First-principles data

InGaAl2Sb4 [P-4m2], +2% uniaxial strain along [110]
functional: HSE06@PBE
calculated Eg (direct): 0.810 eV

HfSi2O6 [C222]
functional: HSE06@PBE
calculated Eg (direct): 7.021 eV